DFT results

r²SCAN run on Hf2PdAg3 (P4mm) finished: V_zz(Pd) = -5.09 ×10²¹ V/m², palladium electric field gradient (EFG) asymmetry parameter = 0.00, Pd quadrupolar coupling constant C_Q (absolute value) = 81.3 MHz, highest nuclear quadrupole resonance frequency of palladium = 24.4 MHz
r2SCAN+U run on MoVNbO₆ (C2/c) finished: V_zz(Nb) = 3.37 ×10²¹ V/m², niobium electric field gradient (EFG) asymmetry parameter = 0.12, Nb quadrupolar coupling constant C_Q (absolute value) = 26.1 MHz, highest nuclear quadrupole resonance frequency of niobium = 4.34 MHz, V_zz(V) = 6.42 ×10²¹ V/m², vanadium electric field gradient (EFG) asymmetry parameter = 0.84
r²SCAN run on Ga₄CoCa₂Ge₂ (I4/mmm) finished: V_zz(Ca) = 0.82 ×10²¹ V/m², calcium electric field gradient (EFG) asymmetry parameter = 0.00, Ca quadrupolar coupling constant C_Q (absolute value) = 0.813 MHz, highest nuclear quadrupole resonance frequency of calcium = 0.174 MHz, V_zz(Co) = -0.60 ×10²¹ V/m², cobalt electric field gradient (EFG) asymmetry parameter = 0.00
r²SCAN run on Ba2CuTaS6 (P-3m1) finished: V_zz(S) = 9.16 ×10²¹ V/m², sulfur electric field gradient (EFG) asymmetry parameter = 0.22, S quadrupolar coupling constant C_Q (absolute value) = 15.4 MHz, highest nuclear quadrupole resonance frequency of sulfur = 7.75 MHz
r²SCAN run on Pt₂RhRu (I4̄m2) finished: V_zz(Ru) = 0.78 ×10²¹ V/m², ruthenium electric field gradient (EFG) asymmetry parameter = 0.00, Ru quadrupolar coupling constant C_Q (absolute value) = 8.73 MHz, highest nuclear quadrupole resonance frequency of ruthenium = 2.62 MHz, V_zz(Rh) = -0.19 ×10²¹ V/m², rhodium electric field gradient (EFG) asymmetry parameter = 0.00
r²SCAN run on In₂ZnPt₂RhZr₃ (Amm2) finished: V_zz(In) = 5.83 ×10²¹ V/m², indium electric field gradient (EFG) asymmetry parameter = 0.66, In quadrupolar coupling constant C_Q (absolute value) = 109 MHz, highest nuclear quadrupole resonance frequency of indium = 17.5 MHz
r2SCAN+U run on ZnMnRuO6 (P42nm) finished: V_zz(Zn) = -0.89 ×10²¹ V/m², zinc electric field gradient (EFG) asymmetry parameter = 0.53, Zn quadrupolar coupling constant C_Q (absolute value) = 2.62 MHz, highest nuclear quadrupole resonance frequency of zinc = 0.750 MHz, V_zz(Mn) = 2.06 ×10²¹ V/m², manganese electric field gradient (EFG) asymmetry parameter = 0.67
r2SCAN+rVV10 run on AuAgRb₄P₂ (C2/m) finished: V_zz(Rb) = -3.35 ×10²¹ V/m², rubidium electric field gradient (EFG) asymmetry parameter = 0.46, Rb quadrupolar coupling constant C_Q (absolute value) = 10.8 MHz, highest nuclear quadrupole resonance frequency of rubidium = 5.59 MHz, V_zz(Ag) = -24.2 ×10²¹ V/m², silver electric field gradient (EFG) asymmetry parameter = 0.15
r²SCAN run on CdAgPu (P6̄m2) finished: V_zz(Ag) = 3.46 ×10²¹ V/m², silver electric field gradient (EFG) asymmetry parameter = 0.18, V_zz(Cd) = 5.84 ×10²¹ V/m², cadmium electric field gradient (EFG) asymmetry parameter = 0.20
r2SCAN+rVV10 run on C₁₈H₁₅Br₂Sb (Fdd2) finished: V_zz(Sb) = 37.1 ×10²¹ V/m², antimony electric field gradient (EFG) asymmetry parameter = 0.10, Sb quadrupolar coupling constant C_Q (absolute value) = 487 MHz, highest nuclear quadrupole resonance frequency of antimony = 146 MHz, V_zz(Br) = 35.3 ×10²¹ V/m², bromine electric field gradient (EFG) asymmetry parameter = 0.02
r2SCAN+rVV10 run on AgBa₂O₂Cl (R3̄m) finished: V_zz(Ag) = -24.4 ×10²¹ V/m², silver electric field gradient (EFG) asymmetry parameter = 0.00, V_zz(Ba) = 15.9 ×10²¹ V/m², barium electric field gradient (EFG) asymmetry parameter = 0.00, Ba quadrupolar coupling constant C_Q (absolute value) = 90.9 MHz, highest nuclear quadrupole resonance frequency of barium = 45.4 MHz
r²SCAN run on Ag₄CaF₇ (P1̄) finished: V_zz(Ca) = -1.91 ×10²¹ V/m², calcium electric field gradient (EFG) asymmetry parameter = 0.74, Ca quadrupolar coupling constant C_Q (absolute value) = 1.89 MHz, highest nuclear quadrupole resonance frequency of calcium = 0.381 MHz
r2SCAN+U run on NdFe₃B₄O₁₂ (R32) finished: V_zz(Fe) = -1.48 ×10²¹ V/m², iron electric field gradient (EFG) asymmetry parameter = 0.28
r²SCAN run on Ti₃Pr₂BaO₁₀ (Cmcm) finished: V_zz(Ba) = -17.9 ×10²¹ V/m², barium electric field gradient (EFG) asymmetry parameter = 0.38, Ba quadrupolar coupling constant C_Q (absolute value) = 102 MHz, highest nuclear quadrupole resonance frequency of barium = 52.2 MHz
r²SCAN run on IrPdAg₂F₈ (P1̄) finished: V_zz(Ag) = 3.94 ×10²¹ V/m², silver electric field gradient (EFG) asymmetry parameter = 0.46
r²SCAN run on Ni₄YLa₃ (Pmm2) finished: V_zz(Y) = 3.01 ×10²¹ V/m², yttrium electric field gradient (EFG) asymmetry parameter = 1
r²SCAN run on Sr2Pd2Au15 (R-3m) finished: V_zz(Sr) = 1.87 ×10²¹ V/m², strontium electric field gradient (EFG) asymmetry parameter = 0.00, Sr quadrupolar coupling constant C_Q (absolute value) = 13.8 MHz, highest nuclear quadrupole resonance frequency of strontium = 2.30 MHz, V_zz(Pd) = 3.02 ×10²¹ V/m², palladium electric field gradient (EFG) asymmetry parameter = 0.00
r²SCAN run on Rh2In2Sn (P4/mbm) finished: V_zz(Rh) = 5.02 ×10²¹ V/m², rhodium electric field gradient (EFG) asymmetry parameter = 0.59, V_zz(In) = 11.4 ×10²¹ V/m², indium electric field gradient (EFG) asymmetry parameter = 0.16, In quadrupolar coupling constant C_Q (absolute value) = 214 MHz, highest nuclear quadrupole resonance frequency of indium = 35.5 MHz
r²SCAN run on IrCu4Zn4 (I4/mmm) finished: V_zz(Cu) = -3.17 ×10²¹ V/m², copper electric field gradient (EFG) asymmetry parameter = 0.82, Cu quadrupolar coupling constant C_Q (absolute value) = 16.8 MHz, highest nuclear quadrupole resonance frequency of copper = 9.31 MHz, V_zz(Zn) = -2.75 ×10²¹ V/m², zinc electric field gradient (EFG) asymmetry parameter = 0.97
r²SCAN run on ferruccite (NaBF₄) finished: V_zz(Na) = -0.43 ×10²¹ V/m², sodium electric field gradient (EFG) asymmetry parameter = 0.17, Na quadrupolar coupling constant C_Q (absolute value) = 1.07 MHz, highest nuclear quadrupole resonance frequency of sodium = 0.537 MHz, V_zz(B) = -0.044 ×10²¹ V/m², boron electric field gradient (EFG) asymmetry parameter = 0.67
r²SCAN run on SnPdRu₂Sc₄ (R3̄m) finished: V_zz(Ru) = -0.62 ×10²¹ V/m², ruthenium electric field gradient (EFG) asymmetry parameter = 0.00, Ru quadrupolar coupling constant C_Q (absolute value) = 6.91 MHz, highest nuclear quadrupole resonance frequency of ruthenium = 2.07 MHz, V_zz(Pd) = 1.61 ×10²¹ V/m², palladium electric field gradient (EFG) asymmetry parameter = 0.00
r²SCAN run on GaFeTa₄ (P4/mcc) finished: V_zz(Ta) = 11.3 ×10²¹ V/m², tantalum electric field gradient (EFG) asymmetry parameter = 0.24, Ta quadrupolar coupling constant C_Q (absolute value) = 869 MHz, highest nuclear quadrupole resonance frequency of tantalum = 185 MHz, V_zz(Fe) = 1.75 ×10²¹ V/m², iron electric field gradient (EFG) asymmetry parameter = 0.00
r²SCAN run on WCuBa₂O₆ (I4/mmm) finished: V_zz(Ba) = 0.46 ×10²¹ V/m², barium electric field gradient (EFG) asymmetry parameter = 0.00, Ba quadrupolar coupling constant C_Q (absolute value) = 2.65 MHz, highest nuclear quadrupole resonance frequency of barium = 1.32 MHz, V_zz(Cu) = -15.8 ×10²¹ V/m², copper electric field gradient (EFG) asymmetry parameter = 0.00
r2SCAN+rVV10 run on MgRb₂GeCl₆ (Fm3̄m) finished: V_zz(Rb) = 0.00 ×10²¹ V/m², V_zz(Mg) = 0.00 ×10²¹ V/m², V_zz(Ge) = 0.00 ×10²¹ V/m², V_zz(Cl) = 9.81 ×10²¹ V/m², chlorine electric field gradient (EFG) asymmetry parameter = 0.00, Cl quadrupolar coupling constant C_Q (absolute value) = 19.4 MHz